Calculated properties

formula & space group & system & method & substitutional energy [eV] \\
\hline
Sc10Sn3Sb3 & P31m, No. 157 & Al_{Sb} defect, 1 of 9 replaced & PBEsol & 1.5 \\